Calculated properties

## ordered Zn0.75Hg0.25S0.25Se0.5Te0.25 (space group Pmm2)
HSE06 results
volume: 25.2 Å³ per atom

## BaGeAs2O8 (space group C2/m)
SevenNet-l3i5+D3(BJ) (machine-learned potential) results
volume: 14.2 Å³ per atom